First-principles data

[HSE06] hexagonal TmCuGe (P63/mmc, No. 194), p-type transport: Seebeck coefficient at 900 K (doping 1e+18 per cm³) = -28 μV/K, Seebeck coefficient at 900 K (doping 1e+19 per cm³) = -28 μV/K, Seebeck coefficient at 900 K (doping 1e+20 per cm³) = -27 μV/K, Seebeck coefficient at 900 K (doping 1e+21 per cm³) = -16 μV/K